[CCSD(T)//ωB97X-D3(BJ)] gas-phase dissociative electron attachment e⁻ + SnMe2Br → SnMe2 + Br⁻ (remark: not checked against measurements): thermochemical onset at 0 K = -0.88 eV
[r2SCAN ΔSCF on r2SCAN+rVV10 geometries] F/a-Al2O3 at 7.2 F atoms nm⁻², surface Al atom (bonded to F and 3 O; 1.6 Å below the adsorbate-free surface's top heavy atom) beside intact adsorbed H2O, adsorbed at an areal density of 0.90/nm² (remark: its lab check passed, but had no case like this; one small patch, and a learned potential made the glass; the surface is metastable, as it has a lower form; its calibration, in a metal, may not carry over; a bond of the surface opens): BE(Al 2p3/2) relative to E_vac of the surface prior to adsorption (single-line experimental calibration) = 81.06 eV
[ωB97M-V//ωB97X-D3(BJ)] gaseous SFBr, name: bromofluorosulfur (remark: not checked against measurements): vertical ionization energy = 9.64 eV, electron affinity (vertical) = 0.20 eV, adiabatic electron affinity (AEA) = 1.86 eV, vertical detachment energy of the anion = 3.67 eV
[r2SCAN+rVV10] Zr-alloyed CaTiO3 perovskite with 6 Zr on the Ti sublattice per 8 formula units, P21, one SQS, σij = 0 (remark: not checked against measurements): fractional contribution of oxygen to the valence band edge = 0.96, normalised weight w_Ti at the conduction band edge = 0.76, normalised weight w_Zr at the conduction band edge = 0.13, normalised weight w_O at the conduction band edge = 0.09
[r2SCAN+rVV10] Pca2_1 HfO2 (011) slab in vacuum (8 cation layers), c is the polar axis, 3 O exchanged for 2 N, 1× per 37 Å² on each surface (remark: not checked against measurements): mean cation–anion bond length in cation layer 1 (numbered from the positively polarized face) = 2.066 Å, mean cation–anion bond length in cation layer 2 (numbered from the positively polarized face) = 2.158 Å, mean cation–anion bond length in cation layer 3 (numbered from the positively polarized face) = 2.137 Å, mean cation–anion bond length in cation layer 4 (numbered from the positively polarized face) = 2.116 Å, mean cation–anion bond length in cation layer 5 (numbered from the positively polarized face) = 2.118 Å, mean cation–anion bond length in cation layer 6 (numbered from the positively polarized face) = 2.136 Å
[ωB97X-D3(BJ)] homogeneous gas-phase protolytic reaction between GeH4 and CH3OH producing GeH3OCH3 and H2: R_Ge–H (reacting bond in reactant 1) = 1.53 Å, first-reactant Mayer bond order for the Ge–H bond that undergoes reaction = 0.96, Hirshfeld atomic charge on germanium in reactant 1 = 0.24 e, bond distance d(H–O) (reactant 2, reacting bond) = 0.96 Å, Mayer bond order of the reacting H-O bond in the second reactant = 0.98
[r2SCAN+rVV10] a-SiOCN containing 11 at.% H (Si40O40N18C10H14 cell), reaction Si-O + HF → Si-F + H-O of one molecule with one Si-O bond, single representative site, bond length 1.66 Å, bond angle 120° at the leaving O, nearest neighbors 2 O, 1 N and 1 C for the attacked Si and 2 Si for the leaving O (remark: the glass is a bond-switching model): ZPE correction to the energy of the unreacted molecule next to the bond (relative to the free gas and bare glass) = 0.08 eV
[ωB97M-V//ωB97X-D3(BJ)] gaseous TiClBr, name: bromochlorotitanium: vertical ionization energy = 8.44 eV
[PBE0-D3(BJ)//ωB97X-D3(BJ)] electron-attachment-induced dissociation of gaseous TeBr into Br⁻ and a neutral tellurium atom (remark: not checked against measurements): thermochemical onset at 0 K = -0.93 eV
[DFT-PBEsol] Cl at the coincidence boundary between Ir (111) and Ti (0001), solute coverage 1 atom per 1.02 nm², 16:13 coincidence cell, 13.9° rotation, Ti strained 2.7% and 2.7% (remark: the same calculation in r2SCAN missed its lab check; an idealized interface, with no sites tried inside the Ti; the interface's composition is only metastable; a lower structure may exist; a lower, rearranged form isn't counted; the conductor would break within itself first): Rice-Wang change in cleavage work per impurity atom (negative when embrittling), impurity left on the Ti side of the cleaved interface = -5.95 eV
[RPBE//rev-vdW-DF2] Ru(CO)(ads) → Ru(ads) + CO(ads) on Ru(10-11) (remark: this method puts whole depositions too far uphill): reaction energy for separately adsorbed reactants and products = -0.09 eV
[r2SCAN+rVV10] antipolar orthorhombic (Pbca) HfO2 doped with 3.12 cat.% Ca, charge-compensated by oxygen vacancies on 1.56% of the O sites, epitaxially strained to the (001) plane of the polar phase at -3% biaxial strain, in its own lowest-energy orientation, single Hf31CaO63 SQS: effective coordination of Ca atoms = 6.0, d_mean(Ca), bond length = 2.292 Å, effective coordination of Hf atoms = 6.7, d_mean(Hf), bond length = 2.123 Å, effective coordination of O atoms = 3.4, d_mean(O), bond length = 2.123 Å
[DFT-r2SCAN] amorphous In-Zn oxide (In:Zn = 1:3), Zn atom (neighbours O at 1.95, 1.98 and 2.01 Å; nearest metal Zn at 2.88 Å; 1.91 Å from the defect) with the most spin in its sphere at an O vacancy (charge +1; the missing O was bonded to 4 Zn; nearest metals Zn at 1.9 Å, Zn at 2.1 Å, Zn at 2.3 Å, Zn at 2.4 Å and Zn at 3.4 Å) (remark: not checked against measurements; a learned potential made the glass; the structure isn't a minimum in HSE06; it may ionize in a larger cell; the isotropic part lacks core polarization; this form is never the stable one in HSE06): contact hyperfine coupling to the Zn-67 nucleus = 263 MHz, ⁶⁷Zn HFC tensor principal value of least magnitude = 254 MHz, principal ⁶⁷Zn hyperfine coupling constant of intermediate magnitude = 256 MHz, principal ⁶⁷Zn HFCC (largest in magnitude) = 278 MHz
[ωB97M-V//ωB97X-D3(BJ)] e + NFBr → Br + NF+ + 2e (dissociative ionization, gas phase) (remark: not checked against measurements): thermochemical onset at 0 K = 13.61 eV
[detailed balance with unit sticking on RPBE//rev-vdW-DF2] C6H6(ads) on Mo(110) (remark: the same calculation in rev-vdW-DF2 missed its lab check on binding energies): log₁₀ of the desorption rate coefficient in s⁻¹ at 200 °C = 6.4, log₁₀ of the desorption rate coefficient in s⁻¹ at 300 °C = 8.2, log₁₀ of the desorption rate coefficient in s⁻¹ at 400 °C = 9.4
[HSE06 on r2SCAN geometries] amorphous 1:1:2 indium-gallium-zinc oxide, O atom (neighbours Ga at 1.88 Å (which has 4 O), Zn at 1.96 Å (4 O), In at 2.16 Å (4 O), Zn at 2.28 Å (4 O); 2.61 Å from the defect) at an O vacancy holding one H (charge +1; as H on metal; the missing O was bonded to 1 In, 1 Ga and 1 Zn; nearest metals Ga at 1.6 Å, In at 2.1 Å, Zn at 2.4 Å, Zn at 3.2 Å and Zn at 3.3 Å) (remark: such values missed their lab check; a learned potential made the glass): nuclear quadrupole coupling constant C_Q of ¹⁷O = -3.15 MHz, ηQ = 0.75
[r2SCAN+rVV10] W(NtBu)2(NMe2)2 adsorbed on β-Si3N4(0001) with 6.0 F and 6.0 NH per nm², coverage 0.67 per nm², intact: net Bader charge of the adsorbate = 0.05 e, shift in the local vacuum level above the surface upon adsorption = -0.18 eV
[RPBE] O on the N site at the (11-21) twin boundary in WC-type TaN, 1 solute atom per 0.66 nm² (remark: not checked against measurements): impurity segregation energy at the most favourable site with respect to a substitutional lattice site in bulk TaN (negative = exothermic) = -0.62 eV
[DFT-HSE06] ReCoB (Pnma, #62), at the r2SCAN equilibrium geometry, lattice constants ordered b < a < c: ⟨vF⟩ = 3.35 ×10⁵ m/s
[HSE06 on r2SCAN geometries] amorphous InGaZnO4 (cooled at 3 K/ps), O atom (bonded to 1 Ga and 2 Zn; 2.74 Å from the defect) at interstitial H (charge -1; as a hydroxyl; nearest metals Ga at 2.4 Å, Zn at 2.5 Å, Ga at 2.5 Å, Zn at 2.7 Å and Zn at 2.8 Å) (remark: such values missed their lab check; a learned potential made the glass; it may ionize in a larger cell; metals trap two of the electrons, and in HSE06 such forms are almost never as stable as charge +1; includes a lasting rearrangement of the glass): nuclear quadrupole coupling constant C_Q of ¹⁷O = 5.21 MHz
[HSE06 on r2SCAN geometries] amorphous 4:2:3 indium-gallium-zinc oxide, O atom (bonded to 2 In and 1 Zn; 2.75 Å from the defect) at an O vacancy (charge +2; the missing O was bonded to 1 Ga and 2 Zn; nearest metals Zn at 2.0 Å, Ga at 2.1 Å, Zn at 2.3 Å, In at 3.5 Å and Ga at 3.6 Å) (remark: such values missed their lab check; a learned potential made the glass): nuclear quadrupole coupling constant C_Q of ¹⁷O = 4.43 MHz
[ωB97M-V//r2SCAN+rVV10] clean Al0.5Ga0.5N (10-10), reaction NH3(g) → NH2* + H* (dissociative adsorption; NH2 goes to the Ga atom and H to the N atom) at two bonded surface atoms (bare Ga and bare N), surface cell area 1.27 nm² (remark: not checked against measurements; one random arrangement of the alloy): product energy referenced to the separated reactants = -2.12 eV
[TASK on r2SCAN+rVV10 geometries] a shorted capacitor of wurtzite AlN (0001) between Ti(0001) electrodes, 8 cation planes thick, hcp Ti strained to fit the film, single domain (remark: the same calculation in HSE06 missed its lab check; the electrode is strained by up to 5.9%; an interface reacted): electron Schottky barrier height with polarization pointing away from the interface = 2.82 eV, Φn (P pointing toward the interface) = 4.12 eV, Φp (P pointing away from the interface) = 3.23 eV, hole SBH at the interface on the head side of the polarization vector = 1.92 eV
[r2SCAN+rVV10] bare NiSi (010) substrate (Pnma axes, b < a, c), surface Si atom (bonded to 5 Ni; level with the surface's top heavy atom; one of 4 alike) (remark: the thin slab distorts; the surface is metastable, as it has a lower form): length of the shortest silicon–nickel bond = 2.30 Å, longest Si–Ni bond length = 2.62 Å
[ωB97M-V//ωB97X-D3(BJ)] the gas-phase dissociative ionization e⁻ + AlMeCl2 → AlCl2 + CH3⁺ + 2 e⁻ (remark: not checked against measurements): thermochemical onset at 0 K = 13.40 eV
[harmonic transition-state theory on rev-vdW-DF2] reaction CoO(Cp)* → CoO* + (Cp)* on Co(0001) (remark: this method missed its lab check on barriers; the saddle has no imaginary mode on a rigid slab; the barrier may be far too high, as the path may not begin at the reactant's lowest pose): 200 °C forward rate constant, log10(k/s⁻¹) = 5.6, 300 °C forward rate constant, log10(k/s⁻¹) = 6.9, 400 °C forward rate constant, log10(k/s⁻¹) = 7.8, 300 °C reverse rate constant per site at unit coverages, log10(k/s⁻¹) = 9.5
[PBE0-D3(BJ)] the gas-phase reaction Fe(CO)4(CNMe) → Fe(CO)3(CNMe) + CO, CNMe: methyl isocyanide (remark: this method missed its lab check; a ground state's spin is unsure): bond dissociation enthalpy, ΔH_298 = 159.5 kJ mol⁻¹, ΔS of reaction at T = 298 K and p = 1 bar = 201 J/(mol K)
[a collision-limit estimate on ωB97M-V//PBE0-D3(BJ)] gas-phase reaction ZnCl(NHiPr) → ZnCl + NHiPr (remark: not checked against measurements): maximum possible log10 k∞ at 200 °C, k∞ in s⁻¹ = -16.2, maximum possible log10 k∞ at 300 °C, k∞ in s⁻¹ = -10.0, maximum possible log10 k∞ at 400 °C, k∞ in s⁻¹ = -5.7
[RPBE//r2SCAN+rVV10] hydroxylated anatase TiO2(001), with 4.7 terminal OH per nm², reaction O-H* + MoO2Cl2 → O-MoO2Cl* + HCl (first ligand exchange), 1.28 nm² cell (remark: not checked against measurements; a more strongly bound state lies off this path): adsorption energy before reaction (negative if bound) = 0.03 eV
[DFT-HSE06] wurtzite cadmium(II) selenide (P6_3mc, #186), point defect C_Se, each chemical potential set to the energy per atom of the pure element (remark: not checked against measurements): defect formation enthalpy with the Fermi energy at midgap = 6.68 eV, defect charge state q (EF at midgap) = -1 e, E_f(q = +3, EF = E_VBM) = 5.66 eV, E_f(q = +2, EF = E_VBM) = 5.70 eV, E_f(q = 0, EF = E_VBM) = 6.75 eV, E_f(q = -1, EF = E_VBM) = 7.48 eV
[one-shot HSE06 on r2SCAN+rVV10 orbitals and geometries] Pca2_1 ZrO2 (111) slab in vacuum (5 cation layers), polar along c, peroxide formed by adding 4 O to each face of the 46 Å² cell (remark: not checked against measurements; the k-mesh can miss a band edge): surface ionization energy at the positive end of the polarization = 7.29 eV, E_vac − E_VBM at the negative polar surface = 8.51 eV, electron affinity χ of the positively poled surface = 3.58 eV, electron affinity (negative polarization face) = 4.80 eV, theoretical band-gap energy (counting any surface states) = 3.70 eV
[B2GP-PLYP-D3(BJ)//ωB97X-D3(BJ)] gas-phase dissociative ionization e⁻ + RuCpEt(CO) → RuCpEt⁺ + CO + 2 e⁻ (remark: not checked against measurements): thermochemical onset at 0 K = 9.02 eV